Simulation summary

With DFT-LDA, we obtain for a neutral missing tellurium atom (v_Te) (site 3 of 4) in Pb7Se3Te4 (P1, no. 1) (simulation box of 42 atoms) a calculated widest gap near the Fermi level of 0.514 eV and a calculated gap between filled and empty levels of 0.514 eV.